Nb2Ni (I4/mcm), (111) surface, no spin by r2SCAN meta-GGA → E_surf 2.59 J/m2
LiAgSb (lithium silver antimonide) (F-43m, #216) by r2SCAN meta-GGA → formation energy from the elements -0.30 eV atom⁻¹
Zn3GeP2Se2 (P-4m2), bands: hse06, direction: fastest, kelvin: 300, field: 100, length: 50 by ensemble Monte Carlo (on r2SCAN's valleys corrected by HSE06) → Monte Carlo electron mobility along the field 1100 cm²/Vs
Ag2NOF7 (C2, #5), (001)-oriented surface by r2SCAN+rVV10 → ionisation energy 8.87 eV
ordered PtTe0.5Se0.5 (P4_22_12, #94) by HSE06 hybrid DFT (remark: with spin-orbit coupling) → decomposition energy (negative if stable) 71 meV/atom
Ni5SiO8 (C2/m) by r2SCAN+U → bulk modulus K 195 GPa
Ca2Lu3N4 (calcium lutetium nitride) (R-3m, #166), spin-orbit: if heavy by the bands' velocities (r2SCAN, with PBEsol's spin-orbit correction) → r²SCAN intraband plasma frequency with spin-orbit coupling correction, if any 1.96 eV
Mg2Zr7N9 (magnesium zirconium nitride) (P-3m1, #164) by r2SCAN meta-GGA → formation energy from the elements -1.79 eV atom⁻¹
RaNbO3 (radium niobium oxide) (Pm-3m, #221), (211)-oriented surface by r2SCAN meta-GGA → electron work function 2.36 eV
Rb4NaLu3Ta2O12 (P21) by r2SCANh → net magnetic moment μ 0.00 μB per atom
InSnBi (P63/mmc), (11-23) surface by r2SCAN+rVV10 → electron work function 4.14 eV
Y2Sc2Te3Se2S2 (P-1) by HSE06 hybrid DFT → theoretical smallest direct gap 0.78 eV
Ti3C2Se (P-3m1, #164) by isotropic Eliashberg theory in r2SCAN → Tc obtained from the isotropic Eliashberg equations with the r²SCAN functional 0.0 K
ReRuB (Cmmm), (110) surface by r2SCAN meta-GGA (remark: perhaps lowered by a distortion) → E_surf 1.07 J/m2
Y3TaO7 (C2221) by HSE06 hybrid DFT → aa component of the lattice thermal conductivity tensor at 300 K (phonon Boltzmann equation, DFT-HSE06) 2.46 W/m·K, HSE06-BTE κl ∥ b at 300 K 2.59 W/m·K, c-axis lattice thermal conductivity at 300 K from the Boltzmann transport equation with HSE06 3.60 W/m·K, Λ50 at 300 K (phonon BTE, HSE06) 23.2 nm, isotropic average of κl at 300 K in the absence of isotopic disorder (HSE06 Boltzmann transport calculation) 2.88 W/m·K, fraction of the scattering of heat-carrying phonons arising from four-phonon (4ph) processes in an HSE06 Boltzmann transport calculation at 300 K 13.3 %
chalcopyrite AgInS2 (I-42d), (110) surface by r2SCAN+rVV10 → E_surf 0.56 J/m2
Sr-Pd-Al compound SrPd2Al2 (I4/mmm, #139), (001)-oriented surface by GGA-PBEsol → E_surf 0.97 J/m2
Bi4Sb2Te3 (P-3m1, #164) by r2SCAN+D4 → bulk modulus K 34 GPa
Y3ScO6 (yttrium scandium oxide) (Ia-3, #206), temperature: 300 by HSE06 hybrid DFT → lattice thermal conductivity (LTC) along the highest-LTC direction, HSE06-BTE, 300 K 8.26 W/m·K, isotropic average of κl at 300 K in the absence of isotopic disorder (HSE06 Boltzmann transport calculation) 8.27 W/m·K, fraction of the scattering of heat-carrying phonons arising from four-phonon (4ph) processes in an HSE06 Boltzmann transport calculation at 300 K 2.0 %, Λ50 at 300 K (phonon BTE, HSE06) 66.6 nm, aa component of the lattice thermal conductivity tensor at 300 K (phonon Boltzmann equation, DFT-HSE06) 8.26 W/m·K, HSE06-BTE κl ∥ b at 300 K 8.26 W/m·K
rubidium metaphosphate (P2_1/c, #14) by HSE06 hybrid DFT → theoretical smallest direct gap 7.30 eV
TlAgAlF7 (thallium silver aluminum fluoride) (Imma, #74) by HSE06 hybrid DFT → theoretical smallest direct gap 2.71 eV
Ba2Mg3CdAs4 (C222), carriers: both by HSE06 with spin-orbit coupling where it matters, at 300 K → electron density-of-states effective mass (HSE06) 0.65 m0, m*_DOS,h (HSE06) 0.62 m0
aluminum tantalate (I4_1md, #109) by r2SCAN meta-GGA → shear modulus G 129 GPa, modulus of elasticity in tension 328 GPa
skippenite (Bi2TeSe2) by strained cells' stresses (r2SCAN+rVV10) → longitudinal elastic constant cl (input to AMSET) 59 GPa